Computed values

According to DFT-r2SCAN, slip by 1/2[1-10] on (110) in cubic GaP [F-43m] (remark: not checked against measurements) has a unstable stacking fault energy (relaxed only along the normal) of 1926 mJ/m², a fraction of the slip at the energy's maximum (relaxed only along the normal) of 0.5 and a greatest restoring stress (relaxed only along the normal) of 16.72 GPa.